{"formula": "gaseous Co(nacnac)2", "case": "nacnac: N,N'-dimethyl-2,4-pentanediiminato", "xc": "PBE0-D3(BJ)", "d_Co-N (central atom-ligand bond) [Å]": 1.955, "IAO atomic charge at the Co center [e]": 1.23, "QTAIM charge on the central Co [e]": 1.24}
{"formula": "gaseous Co(NMe2)⁻", "case": "quartet, anion of: (dimethylamido)cobalt", "xc": "ωB97X-D3(BJ)", "r(Co-N) [Å]": 1.901}